First-principles data

We ran PBEsol on Ag on Cu's site at the 1/2⟨110⟩ 60° dislocation in copper (space group Fm-3m, No. 225) (Burgers vector b = 1/2⟨110⟩, ξ = ⟨110⟩, glide on (111), linear defect density of 1 per 7.6 Å) and found that its distance from Ag to its nearest atom (in the bulk) is 2.56 Å and its Löwdin charge of Ag (in the bulk) is 0.20 e.

When Ag on Ir's site at the 1/2⟨110⟩ 60° dislocation in Ir (space group Fm-3m) (Burgers vector 1/2⟨110⟩, line along ⟨110⟩, glide plane (111), one defect per 8.1 Å of line) is calculated with PBEsol, the distance from Ag to its nearest atom (at the core) is 2.67 Å, the Löwdin charge of Ag (at the core) is 0.48 e, the distance of its best site from the core's centre is 4.2 Å and the excess Voronoi volume of its best site in the clean core is 8.2 %.

We ran PBEsol on Ag on Ru's site at the prismatic ⟨a⟩ edge dislocation in ruthenium (space group P6_3/mmc, No. 194) (1/3⟨11-20⟩(1-100) slip system, line direction ξ = [0001], 1 defect per 8.5 Å of line length) and found that its distance from Ag to its nearest atom (at the core) is 2.67 Å, its Löwdin charge of Ag (at the core) is 0.47 e, its distance of its best site from the core's centre is 1.6 Å and its excess Voronoi volume of its best site in the clean core is 21.2 %.

When an extra Ag atom in amorphous Na2Si2O5 (charge 0, mean over cells' lowest sites) is calculated with r2SCAN (remark: this method missed its lab check; a learned potential made the glass), the distance from Ag to its nearest atom is 2.33 Å.

When Ag on Al's site at the top of the slip by 1/6[11-2] on (111) in aluminum (space group Fm-3m, No. 225) is calculated with r2SCAN, the distance from Ag to its nearest atom (on the site nearest the fault plane) is 2.803 Å, the distance from Ag to its nearest atom (far from the fault) is 2.836 Å and the relaxation volume (far from the fault) is 1.8 Å³.

We ran PBEsol on Ag on Mo's site at the 1/2⟨111⟩ 71° mixed dislocation in molybdenum (space group Im-3m, No. 229) (Burgers vector b = 1/2⟨111⟩, ξ = ⟨111⟩, glide on (110), linear defect density of 1 per 8.1 Å) and found that its distance from Ag to its nearest atom (at the core) is 2.69 Å, its Löwdin charge of Ag (at the core) is 0.51 e, its distance of its best site from the core's centre is 2.2 Å and its excess Voronoi volume of its best site in the clean core is 12.4 %.

We ran r2SCAN on an extra Ag atom in amorphous As2Se3 (charge -1, mean over cells' lowest sites) (remark: this method missed its lab check; a learned potential made the glass; the guest binds to a flaw of the glass in some cells) and found that its distance from Ag to its nearest atom is 2.55 Å.

We ran r2SCAN on interstitial Ag at the 30° Shockley partial in Si (space group Fd-3m) (Burgers vector 1/6⟨112⟩, line along ⟨110⟩, glide plane (111), core structure: glide set, with its core atoms paired along the line, one defect per 15.4 Å of line) and found that its distance from Ag to its nearest atom (in the bulk, charge +1) is 2.5 Å and its Löwdin charge of Ag (in the bulk, charge +1) is 0.88 e.